isolated Sn adatom on clean β-Mo2N(001) by rev-vdW-DF2 -> distance to the nearest Mo atom (at its lowest site) 2.84 Å, height above the clean surface's outermost atom (at its lowest site) 1.64 Å, Bader charge (at its lowest site) -0.13 e, magnitude of its Hirshfeld spin moment (at its lowest site) 0.00 μB
a single Ta adatom on Mo(211) by r2SCAN+rVV10 (remark: the slab's magnetism may be an artefact) -> distance to the nearest Mo atom (at the easiest hop's saddle) 2.41 Å, height above the clean surface's outermost atom (at the easiest hop's saddle) 1.10 Å, Bader charge (at the easiest hop's saddle) 0.23 e, magnitude of its Hirshfeld spin moment (at the easiest hop's saddle) 0.05 μB
lone W adatom on the Mo-alloyed Cu(111) surface, with Mo in 25% of top-layer sites by DFT-PBEsol (remark: the added element's arrangement is assumed) -> distance to the nearest Mo atom (at the easiest hop's saddle) 2.13 Å, height above the clean surface's outermost atom (at the easiest hop's saddle) 1.60 Å, Bader charge (at the easiest hop's saddle) 0.22 e, magnitude of its Hirshfeld spin moment (at the easiest hop's saddle) 0.05 μB